First-principles data

Formula  Symmetry  Theory  Remark  Formation energy [eV per atom]  measured
Li2Se3SnSrTe  Cm, monoclinic  r2SCAN  -  -1.24  -
Au2RhY  I4/mmm, tetragonal  PBEsol  -  -0.66  -
CaS4Sr  P2/c, monoclinic  optB88-vdW  -  -1.61  -
OSb2Sr5Te  P4/mmm, tetragonal  r2SCAN  -  -1.85  -
Al3As4Bi2Ga2In  Cm, monoclinic  optB86b-vdW  doubtful: it includes the strain energy of another functional's geometry  -0.15  -
AlCu4Mg  F-43m, cubic  r2SCAN  -  -0.13  -
Hf3CN2  I4/mmm  vdW-DF-C09  doubtful: it includes the strain energy of another functional's geometry  -1.89  -
Cu5In  P-62m, hexagonal  MS-B86bl  -  0.01  -
Li2Te  P4/nmm, tetragonal  PBEsol+D3  -  -1.03  Li2Te (Fm-3m): formation enthalpy -85 kcal/mol (298 K)
Mg5S3Te2  Imm2, orthorhombic  revTPSS  doubtful: it includes the strain energy of another functional's geometry  -1.22  -
O3PbZr  P21/m, monoclinic  PBEsol  -  -2.52  -
InAl6Sb7  R3m  r2SCAN  -  -0.26  -
Zr6Mn2FeRh3  Cmmm  OFR2  doubtful: it includes the strain energy of another functional's geometry  -0.49  -
Ca3GeO5  P-43m, cubic  r2SCAN  -  -2.77  -
PtTa  R-3m, rhombohedral  LDA  doubtful: it includes the strain energy of another functional's geometry  -0.35  -
MgPb2Ge2S5  R3m  PET-OMat-S (machine-learned potential)  -  -0.55  -
Sb2TeZn  R3m, rhombohedral  HSE06+D3(BJ)  -  -0.14  -
SrCaSn3O8  Cm  MACE-MPA-0+D3(BJ) (machine-learned potential)  -  -2.38  -
Hf2PdRu  Fm-3m, cubic  r2SCAN  -  -0.69  -
Al2Bi3In2P  R3m, rhombohedral  r2SCAN  -  -0.07  -
Mg2SnY3  P-3m1, trigonal  PBEsol  -  -0.38  -
CdCu2SiSe4  I-42m  LDA  -  -0.36  -
Hf4ZnP  I422  PBEsol  -  -0.65  -
Ag4AsBa2Ca2P3  Cm, monoclinic  optB86b-vdW  doubtful: it includes the strain energy of another functional's geometry  -0.80  -
W3TiSe4Te4  Pmm2  TM  doubtful: it includes the strain energy of another functional's geometry  -0.46  -
Ca2H5Ir  I4mm, tetragonal  r2SCAN  -  -0.72  -
Mg2AsP3  C2  r2SCAN  -  -0.45  -
IrNiSi4  R-3m, rhombohedral  r2SCAN  -  -0.44  -
Cu2Mg2Y  I4/mmm, tetragonal  r2SCAN  -  -0.14  -
Ti2In  Cmcm  PET-MAD-S 1.6 (machine-learned potential)  -  -0.20  -
Ge2SnS2Se  P3m1  PET-OMat-S (machine-learned potential)  -  -0.28  -
Ge3SeSn2Te4  I4mm, tetragonal  r2SCAN  -  -0.09  -